First-principles data

MS0 run on CdCsF6Li (P312, No. 149) finished: formation energy per atom = -1.90 eV/atom
DFT (r2SCAN) run on SnHgS2 (P3m1) (remark: doubtful: it relaxed to a cell whose proportions differ from the given one's by over 8%) finished: formation energy per atom = -0.35 eV/atom
TM run on AlHfIrMg (F-43m, No. 216) finished: formation energy per atom = -0.61 eV/atom
DFT (r2SCAN) run on Zn5S2Se2Te (R3m) finished: formation energy per atom = -0.81 eV/atom
hybrid DFT (HSE06) run on As2CrTi (P-3m1, No. 164) finished: formation energy per atom = -0.73 eV/atom
hybrid DFT (HSE06) run on Ge2Ta2VZr (I4mm, No. 107) finished: formation energy per atom = -0.44 eV/atom
r2SCAN+D3(BJ)-ATM run on SrScAg5 (I-4m2) finished: formation energy per atom = -0.15 eV/atom
SCAN+rVV10 run on GeSe2Ta (P-6m2, No. 187) finished: formation energy per atom = -0.45 eV/atom
optB88-vdW run on ordered CdS0.5Se0.5 (I41/amd, No. 141) finished: formation energy per atom = -0.60 eV/atom
DFT (PBEsol) run on CoMnSi4 (P4/mmm, No. 123) finished: formation energy per atom = -0.45 eV/atom
PET-OMat-S (machine-learned potential) run on Ti3Te4 (R-3m) (remark: doubtful: it includes the strain energy of another functional's geometry) finished: formation energy per atom = -0.52 eV/atom
optB86b-vdW run on CuGaPt2 (Cmmm, No. 65) finished: formation energy per atom = -0.44 eV/atom